DFT results

Sc4Rh8Zn2InGe in C2/m by PET-OMat-S (machine-learned potential) -> transverse wave speed cT in a polycrystalline solid 2.804 km s⁻¹, elastic Debye temperature θD 373.5 K
bismuth iron aluminum oxide (Bi2FeAlO6) in R-3 by AM05+U (remark: not the ground state) -> largest atomic spin magnetic moment 4.352 μB